DFT results

| formula | symmetry | method | width per band of the emission doublet of trivalent cerium at room temperature [meV] |
|---|---|---|---|
| orthorhombic KCaI₃ | Cmcm, No. 63 | a calculation of Ce³⁺'s light (r2SCAN+U ΔSCF and a learned potential's force constants) | 122 |
| trigonal Sr₃Ga₃SbSi₂O₁₄ | P321, No. 150 | a calculation of Ce³⁺'s light (r2SCAN+U ΔSCF and a learned potential's force constants) | 249 |
| K2Sr3Br8 | C2 | a calculation of Ce³⁺'s light (r2SCAN+U ΔSCF and a learned potential's force constants) | 140 |
| orthorhombic BaGa₂Se₄ | Cccm, No. 66 | a calculation of Ce³⁺'s light (r2SCAN+U ΔSCF and a learned potential's force constants) | 129 |
| cubic Ca₆HfO₈ | Fm3̄m, No. 225 | a calculation of Ce³⁺'s light (r2SCAN+U ΔSCF and a learned potential's force constants) | 228 |